DFT results

According to CCSD(T)//ωB97X-D3(BJ), dissociative electron attachment to gas-phase CH3CCl3 yielding Cl⁻ and CH3CCl2 (parent molecule: 1,1,1-trichloroethane) (remark: not checked against measurements) has a thermochemical onset at 0 K of -0.39 eV.
According to RPBE//rev-vdW-DF2, the reaction CH4* → CH3* + H* on Si-terminated NiSi2(111) has an activation energy (Ea) relative to the adsorbed reactant state of 1.86 eV and an apparent activation barrier, referenced to the gas-phase reactant of 1.91 eV.
At the DFT-r2SCAN level, SiC (#186) (4H, under hydrostatic tensile stress) shows an effective elastic constant of the slowest sound wave at a mean linear strain of 12% of 94.3 GPa.
At the RPBE + defect scattering theory level, off-center substitutional F at the Ni site in nickel silicide NiSi (#62) (remark: not checked against measurements) shows a Tr(Δρ0)/(3c) (c → 0) of 17.6 μΩ cm per at.%.
According to HSE06 ΔSCF on r2SCAN+rVV10 geometries, a C atom (in C12H27HfO3; bonded to 3 H and C; one of 9 alike) of the adsorbed product of the step N-H* + Hf(OtBu)4 → N-Hf(OtBu)3* + tBuOH on β-Si3N4(0001) (6.0 NH2/nm², 6.0 NH/nm²) (adsorbed at a surface density of 0.67 × 10¹⁴ per cm²) (remark: not checked against measurements; the product may have lower forms) has a core-level C 1s binding-energy shift (relative to C bonded to 3 H and C in gaseous Hf(OtBu)4) of -1.10 eV.
At the r2SCAN+rVV10//rev-vdW-DF2 level, Si-terminated NbSi2(10-12) with an adlayer of CN (A = 1.53 nm²) (remark: not checked against measurements; the surface itself rearranges; may be far too high, as forms that rebuild the surface were set aside) shows an integral formation energy per adsorbate at 12.4 nm⁻² coverage, vs. CH4(g), NH3(g) and H2(g) of 2.74 eV.
At the DFT-r2SCAN level, the C_i defect in monoclinic HfO2 (total magnetization (μB): 1 for q = +3, 0 for q = +2, metastable minimum for q = +3) (remark: one charge is never the lowest (negative U); the host also self-traps holes; such energies were too low in their lab check) shows a vertical valence-band-to-defect transition energy, initial charge +3 of 1.67 eV.
According to transition-state theory on r2SCAN+rVV10 (no better than guessing on published processes), the initial uptake of MoCl5 after the inhibitor (dimethylamino)trimethylsilane (100 Pa; a layer with a one-molecule gap in each cell wherever it stays) on Ru(0001), with a full layer of H in fcc hollows versus amorphous SiO2 with 4.1 OH per nm² (precursor at 10 Pa) (remark: this method missed its lab check on sticking probabilities; first steps on ideal surfaces, not a film's selectivity; one patch of a glass that a learned potential made; the limits are for a further step that takes 1 s or no time; the slab has a lower form; this approach missed its lab check on selectivity) has a lower limit of log10 of the uptake rate on H-covered Ru over that on SiO2 (250 °C) of -0.6 and a upper limit of log10 of the uptake rate on H-covered Ru over that on SiO2 (250 °C) of 4.1.
According to RPBE on rescaled r2SCAN geometries, H bound to the Si vacancy in titanium silicide TiSi2 (#63) (most favorable of the nonequivalent Si sites, H surrounded by 3 Ti and 3 Si, counting the cost of creating the vacancy, chemical potentials of H from gaseous H2 and of Si from its elemental phase) (remark: not checked against measurements) has a solution energy without ZPE correction of 0.95 eV and a heat of solution with the ZPE correction calculated in r2SCAN of 0.96 eV.
According to ωB97M-V//ωB97X-D3(BJ), the gas-phase reaction RuCl2(NH2)⁻ → RuCl2 + NH2⁻ (remark: not checked against measurements) has a reaction energy for dissociation at 0 K of 4.17 eV.
At the DFT-PBEsol level, polar orthorhombic (Pca21) ZrO2 with Gd on 12.5% of the cation sites and F on 6.25% of the anion sites (stress-free, one quasi-random Zr28Gd4O60F4 cell) (remark: not checked against measurements) shows a mean optical dielectric constant of 5.24.
At the r2SCAN+rVV10//rev-vdW-DF2 level, C–H bond cleavage in EtCpH* to give (EtCp)* and H* over Ir(211) (EtCpH: 1-ethylcyclopentadiene) (remark: the same calculation in rev-vdW-DF2 missed its lab check) shows an activation energy (Ea) relative to the adsorbed reactant state of 0.67 eV and an apparent activation barrier, referenced to the gas-phase reactant of -3.29 eV.